{"formula": "Ti₂WAl", "sg": "P4/mmm", "xc": "optPBE-vdW", "C13 [GPa]": 99.89, "C33 [GPa]": 199.8, "C44 [GPa]": 77.22, "Poisson's ratio (Hill)": 0.290, "aggregate compressional wave velocity VP [km/s]": 5.481, "transverse sound velocity vt of the polycrystalline aggregate [km/s]": 2.982}
{"formula": "rock-salt CoO", "sg": "Fm-3m", "case": "-1.6% biaxial strain in the (110) plane", "xc": "SOGGA", "remark": "not the ground state", "net spin moment [Bohr magnetons per atom]": 1.36}
{"formula": "ordered HfSe₁.₇₅Te₀.₂₅", "sg": "P3m1", "xc": "r2SCAN+D3(BJ)", "average volume per atom [Å³ per atom]": 25.9}
{"formula": "C₄H₆", "sg": "C2/m", "xc": "DD-PBE0", "calculated Eg^dir [eV]": 8.285}